First-principles data

GGA-PBEsol run on MnCo5Tl6 [Cmmm], +2% biaxial strain in the (001) plane, other dimensions held finished: density of states within about 0.4 eV of the Fermi level = 1.049 states/eV per atom, spin polarisation near the Fermi level = -48.16 %, largest spin moment on one atom = 3.671 μB, energy relative to the unstrained cell = 8.900 meV/atom, mean in-plane stress, positive in tension = 4.066 GPa
SOGGA run on TaW3S4Te4 [Pm] finished: density of states within about 0.4 eV of the Fermi level = 0.294 states/eV per atom
GGA-PBEsol run on Nb3Mo2Co [Cmmm] finished: density of states within about 0.4 eV of the Fermi level = 0.819 states/eV per atom, spin polarisation near the Fermi level = 4.29 %, largest spin moment on one atom = 0.835 μB
rMS-RPBEl run on Sn3C4 [C2/m] finished: density of states within about 0.4 eV of the Fermi level = 0.074 states/eV per atom
r2SCAN meta-GGA run on Zr2TaMoGe2 [Pmc21] finished: density of states within about 0.4 eV of the Fermi level = 0.299 states/eV per atom
MS-B86bl run on Ni6Al5Pb [Cmmm] finished: density of states within about 0.4 eV of the Fermi level = 0.405 states/eV per atom
r2SCAN meta-GGA run on MgFePdPt [Pmm2] finished: density of states within about 0.4 eV of the Fermi level = 0.509 states/eV per atom, spin polarisation near the Fermi level = -56.20 %, largest spin moment on one atom = 3.371 μB, energy relative to the Pmmm order = -3.309 meV/atom
vdW-DF-cx run on FeIr6Al [P4/mmm], spins 120° spiral finished: density of states within about 0.4 eV of the Fermi level = 0.959 states/eV per atom, largest spin moment on one atom = 2.215 μB
GGA-PBEsol run on Fe4Pd4Co5 [I4/m] finished: density of states within about 0.4 eV of the Fermi level = 0.798 states/eV per atom, spin polarisation near the Fermi level = -57.82 %, largest spin moment on one atom = 2.838 μB
OFR2 run on V2NiRu7Si6 [Fmm2] finished: density of states within about 0.4 eV of the Fermi level = 0.550 states/eV per atom
optB88-vdW run on InV4NiSe8 [F-43m] finished: density of states within about 0.4 eV of the Fermi level = 0.481 states/eV per atom, spin polarisation near the Fermi level = -23.47 %, largest spin moment on one atom = 1.257 μB
BEEF-vdW run on WReS2Te2 [Cm], at 2 GPa finished: density of states within about 0.4 eV of the Fermi level = 0.223 states/eV per atom